Simulation summary

With r2SCAN meta-GGA, we obtain for a neutral Mg vacancy in MgZnO2 (C2/m) (48-atom cell, from the pure elements) (remark: doubtful) an E_form of 7.78 eV.